Calculated properties

Al7BN8 in Cm, #8, substitutional rhenium on the boron site, ordered alloy by DFT-HSE06 => nearest-neighbour Re–N distance, charge state +1 1.93 Å, off-center distance of the Re dopant, charge state +1 0.38 Å, nearest-neighbour Re–N distance, charge state 0 2.02 Å, off-center distance of the Re dopant, charge state 0 0.45 Å, nearest-neighbour Re–N distance, charge state -1 2.10 Å, off-center distance of the Re dopant, charge state -1 0.40 Å
amorphous ternary oxide containing indium and gallium in a mole ratio of 1 to 1, Ga atom (neighbours O at 1.84, 1.85, 1.86 and 1.91 Å; nearest metal In at 2.92 Å; 3.78 Å from the defect) at an O vacancy holding one H (charge 0; as H on metal; the missing O was bonded to 1 In and 2 Ga; nearest metals Ga at 2.0 Å, Ga at 2.3 Å, In at 2.4 Å, In at 2.7 Å and In at 3.5 Å) by DFT-r2SCAN (remark: not checked against measurements; a learned potential made the glass; this method's Ga and In couplings were 30 to 70% too small in two measured radicals; the isotropic part lacks core polarization; this form is never the stable one in HSE06) => ⁶⁹Ga isotropic HFC constant 84.5 MHz, principal ⁶⁹Ga hyperfine coupling constant of smallest magnitude 79.7 MHz, principal ⁶⁹Ga HFCC (middle in magnitude) 80.0 MHz, gallium-69 principal hyperfine parameter A of largest magnitude 93.6 MHz
bare Cu(111), Al atom (bonded to 3 O, and to Cu of the surface) of intact adsorbed Al(OMe)3, coverage 1.14 per nm² by r2SCAN ΔSCF on r2SCAN+rVV10 geometries (remark: not checked against measurements) => core-level Al 2p3/2 binding-energy shift (relative to Al bonded to 3 O in gaseous Al(OMe)3, after adding the adsorbate-free surface's work function) -2.47 eV, initial-state part of the Al 2p3/2 shift (relative to Al bonded to 3 O in gaseous Al(OMe)3, after adding the adsorbate-free surface's work function) 0.49 eV, final-state (screening) part of the Al 2p3/2 shift (relative to Al bonded to 3 O in gaseous Al(OMe)3, after adding the adsorbate-free surface's work function) -2.96 eV
amorphous ternary oxide containing indium and zinc in a mole ratio of 5 to 1, O atom (bonded to 1 In and 3 Zn; 2.91 Å from the defect) at two interstitial H from a split H2 (charge 0; as one H on metal and a hydroxyl; the metals nearest to either H are In at 1.8 Å, Zn at 2.3 Å, In at 2.6 Å, In at 2.8 Å and In at 3.2 Å) by DFT-r2SCAN (remark: not checked against measurements; a learned potential made the glass; with the core hole its sign may differ) => initial-state O 1s core-level binding energy shift relative to the O average in the defect-free film 0.13 eV, initial-state chemical shift of the O 1s XPS binding energy from the same atom's defect-free value -0.34 eV
bare cubic TaN(100), distorted, F atom (bonded to C; one of 2 alike) of intact adsorbed CHF3, coverage 0.65 per nm² by PBEsol ΔSCF on r2SCAN+rVV10 geometries (remark: its lab check passed, but had no case like this; the thin slab distorts; the surface is metastable, as it has a lower form; the slab is probably too thin, so it may be 0.4 eV off; the hole is probably overscreened in this small cell) => F 1s binding energy (referenced to the Fermi level, calibrated to one measured line) 689.71 eV
a-GeSe2, reaction Se-Se + CH3OH → Se-OCH3 + H-Se of one molecule with one Se-Se bond, at one 2.38 Å bond picked for a low transition state, with the attacked Se bonded to 1 Ge and 1 Se, and the leaving Se to 1 Ge and 1 Se at an angle of 96° to the bond, in the product by r2SCAN+rVV10 (remark: a learned potential made the glass) => attacked selenium to leaving selenium distance 3.23 Å, Se–O distance (attacked atom to the molecule's O) 1.83 Å, O(molecule)–H(transferred) distance 5.37 Å, Se(leaving)–H(transferred) distance 1.49 Å
layered hexagonal AlN (layers constrained to be planar) co-doped with 4.17% Si on the cation sublattice and 4.17% C on the anion sublattice, fully relaxed, single Al46Si2C2N46 SQS by DFT-r2SCAN (remark: not checked against measurements) => energy relative to the wurtzite phase 254.6 meV per formula unit
amorphous In2O3, O atom (bonded to 4 In; 2.58 Å from the defect) at an O vacancy (charge 0; the missing O was bonded to 4 In; nearest metals In at 1.8 Å, In at 1.9 Å, In at 2.2 Å, In at 2.9 Å and In at 3.5 Å) by DFT-r2SCAN (remark: not checked against measurements; a learned potential made the glass; it may ionize in a larger cell; with the core hole its sign may differ) => initial-state O 1s core-level binding energy shift relative to the O average in the defect-free film 0.25 eV, initial-state chemical shift of the O 1s XPS binding energy from the same atom's defect-free value 0.17 eV
monoclinic ZrO2 in P21/c, Sn on Zr's site, net spin 1 μB at charge +1 and 0 μB at charge 0 by DFT-HSE06 (remark: the host also self-traps holes; such energies were too low in their lab check) => vertical optical transition energy for hole ionization at q = +1 1.51 eV
gaseous Ta(SiCl3)Cl4, name: tetrachloro(trichlorosilyl)tantalum by G0W0@ωB97X-D3(BJ)//ωB97X-D3(BJ) (remark: not checked against measurements) => IE of occupied level 13, numbered from the top with degenerate levels merged 15.3 eV, IE of occupied level 14, numbered from the top with degenerate levels merged 17.8 eV, IE of occupied level 15, numbered from the top with degenerate levels merged 25.0 eV, IE of occupied level 16, numbered from the top with degenerate levels merged 25.6 eV, IE of occupied level 17, numbered from the top with degenerate levels merged 26.6 eV
Ni diffusion in bulk hcp Ru by DFT-PBEsol (remark: the same calculation in r2SCAN missed its lab check) => E_m of the Ni–vacancy complex on Ru sites 2.16 eV
Se-doped GaP (F-43m, 7.7×10²⁰ cm⁻³, 3.12% of P sites substituted), periodic dopants in charge state q = 0, undoped lattice parameters from r2SCAN, w/o SOC by LAK on r2SCAN geometries (remark: not checked against measurements) => ratio of free-electron concentration to dopant concentration 1
Bi-substituted ZnO (P63mc, Zn-site dopant fraction 2.78%, dopant concentration 1.2×10²¹ cm⁻³), periodic dopants in charge state q = 0, undoped lattice parameters from r2SCAN, w/o SOC by DFT-r2SCAN (remark: the same calculation in HSE06 missed its lab check) => Fermi energy measured from the top of the valence band 2.499 eV, doping-induced increase in optical bandgap 1.404 eV, electron conductivity effective mass 0.516 m_e, unscreened plasma energy ħω_p 1.77 eV
Si dangling bond with two Ge back bonds and one Si back bond near the interface between a HfO2/SiO2 stack and Si0.75Ge0.25(001) strained to the Si lattice constant, 0.6 Å into the Si0.75Ge0.25 from interface 4, the lower (001) face of Si0.75Ge0.25 against SiO2, total charge 0, reaction: Si• + HCl → Si-Cl + H by RPBE (remark: one path at one site in one model; not checked against measurements) => ΔE(∞), reactants and products each at infinite separation 2.09 eV
amorphous SiO2 with 2.1 OSiMe3 and 2.1 OH groups per nm², recoil ejection of H from the surface, 8.55 eV H recoil perpendicular to and away from the surface, site 3.80 Å below the outermost atom, 1 H–O surface bond, cell area 1.45 nm², 0 K, one run by r2SCAN molecular dynamics (remark: a learned potential made the glass) => sphere-integrated magnetic moment on the H after 1.36 fs 0.00 μB, sphere-integrated magnetic moment on the H after 2.89 fs 0.00 μB, sphere-integrated magnetic moment on the H after 4.75 fs 0.00 μB, sphere-integrated magnetic moment on the H after 6.94 fs 0.20 μB, sphere-integrated magnetic moment on the H after 9.31 fs 0.18 μB, sphere-integrated magnetic moment on the H after 12.18 fs 0.16 μB
rhombohedral Sb2Te3 in R-3m, interstitial K by r2SCAN+rVV10 with HSE06 band edges + a hydrogenic model with r2SCAN's band mass (remark: an unsure finite-size correction; a lower state may be missing; spin-orbit coupling matters here, and is left out; this method missed its lab check) => (0/+1) CTL above the VBM 0.43 eV, (0/+1) CTL below the CBM 0.00 eV